{"compound": "K2MnBr5", "space_group": "I4mm, tetragonal", "method": "r2SCAN+rVV10", "cell volume per atom [Å3/atom]": 33}
{"compound": "Cu2ZnGeSeS3", "space_group": "Cm", "method": "r2SCAN", "κ_lat along the a axis at 300 K from the phonon Boltzmann equation in r2SCAN [W/m-K]": 7.94, "κph(300 K) parallel to b from the Peierls–Boltzmann equation at the r²SCAN level [W/m-K]": 6.92, "lattice thermal conductivity along the c axis at 300 K (BTE, r2SCAN) [W/m-K]": 7.08, "Λ50 at 300 K (phonon BTE, r2SCAN) [nm]": 206.0, "κL (avg., isotopically pure, 300 K, r2SCAN-BTE) [W/m-K]": 7.28, "r2SCAN four-phonon scattering fraction for heat-carrying modes at 300 K [%]": 12.4}
{"compound": "TbFe6Ge6", "space_group": "Immm", "method": "r2SCAN", "shear modulus of elasticity [GPa]": 81, "Young's modulus E [GPa]": 200}
{"compound": "PdPtTe3", "space_group": "R-3m, rhombohedral", "method": "r2SCAN+rVV10", "mass per unit volume [g/cm³]": 9.55, "formation energy with respect to competing phases [meV/atom]": 13, "E_coh per atom [eV atom⁻¹]": 4.01, "DOS(EF) [per eV per atom]": 0.31}